Computed values

In experiments on Fe2VO4 (spinel, Fd-3m), the saturation moment per atom is 0.103 μB. At the r2SCAN+U level, vanadium ferrite (Fe2VO4) (Imma) shows a maximum on-site magnetic moment of 3.71 Bohr magnetons, a μ0M of 0.15 T and an energy change from FM to the most stable non-FM ordering of -143 meV per magnetic atom.
According to r2SCAN+rVV10, Ag2ScSbO5 (P-1) has a net spin moment of 0.00 μ_B/atom.